Within r2SCAN+rVV10, EtCOOH adsorbed on bare Co(0001) (coverage 1.19 per nm², intact) is found to have a shortest bond from adsorbate O to surface Co of 2.07 Å, a largest change in C-O bond length on adsorption of -0.050 Å, a largest change in O-H bond length on adsorption of 0.034 Å and a largest change in C-C bond length on adsorption of -0.013 Å.